compound & symmetry & case & functional & formation energy [eV] \\
\hline
Al$_{2}$Mo$_{7}$Nb$_{5}$Pt$_{2}$ & #6 & neutral missing aluminum atom (next to 7 Mo and 5 Nb), 32-atom simulation cell, with respect to the elemental phases & PET-OMAD-S (machine-learned potential) & 3.85 \\
CrCsTe$_{2}$ & #166 & neutral missing tellurium atom, 28-atom simulation cell, with respect to the elemental phases & r²SCAN & 2.21 \\